crystal, space group, method, result
Cl3InMn, R-3, r2SCAN with spin-orbit coupling in second variation, r2SCAN m_orb at the site with the largest local moment 0.001 Bohr magnetons
F2Tl, P2_1/c, HSE06, "computed smallest direct band-gap energy E_g,dir 2.98 eV"
BaBr6, I4/mcm, r2SCAN, cell volume per atom 38 Å³ per atom
CGaTc2, P6_3/mmc, r2SCAN, cell volume per atom 13 Å³ per atom